DFT results

gas-phase ligand-exchange reaction Mo(C2H5)Cl3 + Zn(C2H5)2 → Mo(C2H5)2Cl2 + Zn(C2H5)Cl | r²SCAN-D4//ωB97X-D3(BJ) (remark: not checked against measurements) | heat of reaction ΔH at 298 K: -38.2 kJ/mol
silicon-rich hydrogenated amorphous silicon nitride (SiN:H) with 13% H (modelled as Si52N56H16), reaction Si-Si + NH3 → Si-NH2 + H-Si of one molecule with one Si-Si bond, at one 2.6 Å bond picked for a low transition state, with the attacked Si bonded to 2 N and 2 Si, and the leaving Si to 1 N and 3 Si at angles of 109°, 112° and 126° to the bond | r²SCAN+rVV10 (remark: this method missed its lab check on reaction energies; the glass is a bond-switching model) | ΔE_rxn (vs. free molecule + empty glass, negative = favourable): -0.61 eV
4H-SiC in P63mc, Sc on Si's site next to Sc on Si's site, 4H polytype, charge -1, spin 1/2, on the quasi-cubic site of Si and the quasi-cubic site of Si, about C1 symmetry, nucleus: C with 4 Si at 1.89 to 1.92 Å, 3.02 Å from the atom with the most spin | PBEsol on HSE06 geometries | ¹³C Fermi contact term a: 5.33 MHz | anisotropic ¹³C HFC A_aniso (A∥ = A_iso + 2A_aniso): 2.93 MHz | spin-up minus spin-down electron count in the atom's Voronoi cell: 0.026 electrons
diamond cubic Si, S at a substitutional site, charge state q = 0 | PBEsol (partly with r²SCAN force constants) + T-matrix and Boltzmann transport (remark: the same calculation in r2SCAN missed its lab check; rough, as its electronic state depends on the k-points; the force constants are rough; sensitive to a small gap between the defect's levels) | lattice thermal conductivity at 300 K for a defect concentration of 1 × 10¹⁷ cm⁻³: 131 W/m·K | κ_lat(300 K) at a defect concentration of 1×10¹⁸ cm⁻³: 127 W/m·K | κ_lat(300 K) at a defect concentration of 1×10¹⁹ cm⁻³: 104 W/m·K | k_ph (300 K, defect conc. 1e20 cm⁻³): 55.5 W/m·K
2H-MoS2 (P63/mmc) with a substitutional Ta_Mo density of 5.8×10²⁰ cm⁻³ (3.12% of the Mo sublattice), bulk layered host at its undoped r2SCAN+rVV10 lattice constants, regularly spaced neutral dopants, without spin-orbit effects | HSE06 on r²SCAN+rVV10 geometries (remark: not checked against measurements) | energy of the conduction valley at K relative to the valley between Γ and K (undoped host): -0.001 eV | change on doping in the energy of the conduction valley at K relative to the valley between Γ and K: 0.011 eV
initially bare diamond(100), with symmetric dimers (2×1), after adsorbing 7.9 HCl per nm², reaction HCl(g) → HCl(surface, split or whole), lateral cell area of 1.01 nm² | HSE06//r²SCAN+rVV10 (remark: r2SCAN+rVV10 missed its lab check on metals; r2SCAN+rVV10's magnetism here may be an artefact) | mean reaction energy between zero coverage and this coverage: -3.04 eV | incremental reaction energy, averaged from 4.0 per nm² up to this coverage: -2.80 eV
substitutional Bi on the Ta site in amorphous Ta50Si20N30, mean across local environments, one per site | PBEsol on r²SCAN geometries (remark: not checked against measurements; a learned potential made the glass) | substitution energy relative to bulk Bi and bulk Ta: 3.53 eV
MoSi2 in I4/mmm, O in an interstitial position, P_O2 = 1 bar, solid solution only, compounds not considered | r²SCAN+rVV10 on rescaled r²SCAN geometries (remark: not checked against measurements) | base-10 logarithm of the solid solubility of oxygen at 100 °C in atoms per matrix atom: -19.7 | base-10 logarithm of the solid solubility of oxygen at 400 °C in atoms per matrix atom: -13.1 | base-10 logarithm of the solid solubility of oxygen at 800 °C in atoms per matrix atom: -9.9